- Cs₂PbSn₂S₄ (space group C2/m, monoclinic): r²SCAN+rVV10 electron mass (at 6° from the normal to the bc plane) 0.31 m_e, electron mass (along b) 0.84 m_e, electron mass (at 6° from c) 1.3 m_e
- Sr2Pt6GeP (space group Pmmn): r2SCAN states at Fermi level with spin-orbit coupling 0.43 per eV per atom
- BaCuCrTe₃ (space group P2₁/m, monoclinic): r²SCAN+rVV10 nearest neighbours (Cu–Te) 2.62 Å, nearest neighbours (Cr–Te) 2.74 Å, nearest neighbours (Ba–Te) 3.44 Å
- Y12ScC7 (space group R-3): r2SCAN states at the Fermi level per eV per atom of its element (Y 4d) 0.50, states at the Fermi level per eV per atom of its element (Sc 3d) 0.44, states at the Fermi level per eV per atom of its element (C 2p) 0.092
- K₂NaIn₃I₆ (space group C2/m, monoclinic): r²SCAN+rVV10 mean Bader charge (K) 0.82 e, mean Bader charge (Na) 0.87 e, mean Bader charge (In) 0.64 e, mean Bader charge (I) -0.74 e
- Au₁₀ZnIn₆ (space group C2/m, monoclinic): r2SCAN states at the Fermi level per eV per atom of its element (Au 5d) 0.072, states at the Fermi level per eV per atom of its element (Zn 3d) 0.005, states at the Fermi level per eV per atom of its element (In 5s) 0.13, states at the Fermi level per eV per atom of its element (In 5p) 0.34
- Ruddlesden-Popper dibarium stannate (space group I4/mmm, tetragonal): r2SCAN elastic constant (C11) 197 GPa, elastic constant (C12) 56.4 GPa, elastic constant (C13) 71.1 GPa, elastic constant (C33) 198 GPa, elastic constant (C44) 43.6 GPa, elastic constant (C66) 67.5 GPa
- Co(NH3)2Cl2 (space group C2/m): HSE06 computed least direct gap 4.49 eV
- ilmenite-type zinc metagermanate (space group R3̄, rhombohedral): r2SCAN field gradient Vzz (Zn) 3.50 ×10²¹ V/m², field gradient's asymmetry (Zn) 0.00, quadrupole coupling size (Zn) 10.3 MHz, highest NQR line (Zn) 3.10 MHz, field gradient Vzz (Ge) 1.82 ×10²¹ V/m², field gradient's asymmetry (Ge) 0.00
- TiAgZnIn (space group P4mm, tetragonal): r2SCAN log moment slope with log volume 0.97, hydrostatic bulk modulus 100 GPa
- TbCu₄Ag (space group F4̄3m, cubic): r2SCAN electrons per atom (filled shells, Tb 5d) 2.6, band centre from the Fermi level (filled shells, Tb 5d) -2.70 eV, electrons per atom (filled shells, Cu 3d) 9.7, band centre from the Fermi level (filled shells, Cu 3d) -3.10 eV, electrons per atom (filled shells, Ag 4d) 9.8, band centre from the Fermi level (filled shells, Ag 4d) -5.11 eV
- Mg2Ru2Sn (space group P4/mbm): r2SCAN colour CIELAB (L*) 75, colour CIELAB (a*) 0.00, colour CIELAB (b*) 1, colour CIELAB (C*) 1
- ScHfCr₄ (space group F222, orthorhombic): r2SCAN electrons per atom (filled shells, Sc 3d) 1.8, band centre from the Fermi level (filled shells, Sc 3d) -1.46 eV, electrons per atom (filled shells, Hf 5d) 3.1, band centre from the Fermi level (filled shells, Hf 5d) -1.64 eV, electrons per atom (filled shells, Cr 3d) 5.0, band centre from the Fermi level (filled shells, Cr 3d) -1.94 eV
- NpHAt₂ (space group R3m, rhombohedral): r²SCAN+rVV10 largest spin moment within a sphere 3.45 μB
- YMgPt6 (space group P4/mmm): r2SCAN unscreened plasma energy of free electrons 4.93 eV, least unscreened plasma energy over polarisations 4.47 eV, lowest plasmon 20.79 eV, sunlight absorbed by an opaque piece 38 %, daylight through a 10 nm film 15 %, width of hyperbolic range 0.00 eV
- Y₁₀IrSb₅ (space group Pmc2₁, orthorhombic): r²SCAN+rVV10 mean Bader charge (Y) 1.36 e, mean Bader charge (Ir) -3.27 e, mean Bader charge (Sb) -2.07 e
- VFePdPt (space group I4̄m2, tetragonal): r2SCAN states at Fermi level with spin-orbit coupling 0.67 per eV per atom
- BiMnTeO₆ (space group P2₁/c, monoclinic): r²SCAN+U field gradient Vzz (Bi) -14.1 ×10²¹ V/m², field gradient's asymmetry (Bi) 0.21, quadrupole coupling size (Bi) 143 MHz, highest NQR line (Bi) 23.8 MHz, field gradient Vzz (Mn) -3.78 ×10²¹ V/m², field gradient's asymmetry (Mn) 0.66
- Ta₂VS₆ (space group C2/m, monoclinic): r²SCAN+rVV10 elastic constant (C44) 37.8 GPa, elastic constant (C55) 37.8 GPa, elastic constant (C66) 29.6 GPa, elastic constant (C15) 15.3 GPa, elastic constant (C25) 3.7 GPa, elastic constant (C35) 27.8 GPa
- Bi4MnS7 (space group C2/m): r²SCAN+rVV10 nearest neighbours (Mn–S) 2.45 Å, nearest neighbours (Bi–S) 2.63 Å
- Zr₂MnAl₃ (space group R3̄m, rhombohedral): r2SCAN largest spin moment within a sphere 3.43 μB
- C₁₄H₉BrOS (space group P2₁, monoclinic): r²SCAN + SOC r2SCAN gap with the coupling 3.33 eV
- LiSrScBr₆ (space group P3̄1c, trigonal): r²SCAN+rVV10 volume 30 Å³/atom
- Ca₃Mg₄Ge₄ (space group Immm, orthorhombic): r2SCAN computed band gap 0.0 eV